Calculated properties

Calculations on a Zn atom (neighbours O at 1.91, 1.97 and 2.03 Å; H at 1.67 Å; nearest metal Ga at 3.08 Å; 1.58 Å from the defect) at an O vacancy holding one H (charge -1; as H on metal; the missing O was bonded to 2 In, 1 Ga and 1 Zn; nearest metals Zn at 1.6 Å, Ga at 2.2 Å, In at 2.4 Å, Ga at 3.1 Å and In at 3.3 Å) in InGaZnO₄ in the amorphous phase with HSE06 on r2SCAN geometries (remark: such values missed their lab check; a learned potential made the glass; metals trap two of the electrons, and in HSE06 such forms are almost never as stable as charge +1) yield a quadrupole coupling C_Q of ⁶⁷Zn of 13.3 MHz and a field-gradient asymmetry η of 0.59.